Calculated properties

According to PBEsol, HfZr2GeO8 in Pm has a unit cell dimension a of 6.322 angstrom, a unit cell dimension b of 3.927 angstrom and a c lattice constant of 9.362 angstrom. According to SevenNet-l3i5 (machine-learned potential), Ti_Ga (next to 4 Sb) in In2Ga2AsSb3 in P1 (on 1 of 8 sublattice sites) has an energy of substitution of 0.46 eV. According to MACE-MPA-0+D3(BJ) (machine-learned potential), the ordered Mg0.5Zn0.5Se(11-20) surface in P3m1 (d_slab = 6.1 Å) has a surface energy per unit area of 0.56 J m-2. According to r2SCAN, Zn_Pt in C15 CaPt2 (on 1 of 16 sublattice sites) has a N(E) within ~0.4 eV of EF of 0.524 states/eV per atom. At the PBE+D3(BJ) level, neutral V_Hf in HfTe2 in P-3m1 (27-atom host supercell) shows a N(E) within ~0.4 eV of EF of 0.394 states/eV per atom. According to PBE, the (110) surface of Pb6S3SeTe2 in P2/m (3.8 Å film) has a VBM depth below vacuum of 4.20 eV. According to HSE06@PBE, a free-standing 2D crystal of ordered InSe0.5S0.5 in P3m1 (4-layer-thick film) has a calculated smallest valence-to-conduction band gap at the same k-point of 1.440 eV. According to PBE+D3(BJ), Zn_Ga in Ga2AlAs3 in Imm2 (on 1 of 10 sublattice sites) (remark: doubtful: it includes the strain energy of another functional's geometry) has an energy of substitution of 0.84 eV.